Calculated properties

compound	space group	functional	hole conductivity effective mass (directional harmonic mean) [m0]
Ga₄Al₂Te₃S₃	Cm	SCAN+rVV10	0.551